DFT results

Crystal	Space group	Functional	Bulk modulus B [GPa]
BaIn$_2$	P6$_3$/mmc, No. 194	MACE-MPA-0 (machine-learned potential)	30
YCoH$_6$	R$\bar{3}$m, No. 166	HSE06 hybrid DFT	86
In5AlSb5As	P3m1	PET-OMAD-S (machine-learned potential)	46
LiAgPtSn	F$\bar{4}$3m, No. 216	GGA-PBEsol	115